Computed values

At the r2SCAN level, a near-interface Si dangling bond backed by three C, SiO2 on the polar faces of 4H-SiC, model 3 (0.6 Å into the 4H-SiC from interface 1, the Si face, (0001), of 4H-SiC against SiO2, total charge +1, reaction: Si-H + H on an anion → bare Si + H2) (remark: one path at one site in one model; the same calculation in HSE06 missed its lab check) shows an energy of the transition state relative to the neutral dangling bond alone, H2 in the gas and a hole at the valence edge of 4H-SiC of -0.76 eV and an energy of the final state relative to the neutral dangling bond alone, H2 in the gas and a hole at the valence edge of 4H-SiC of -1.22 eV.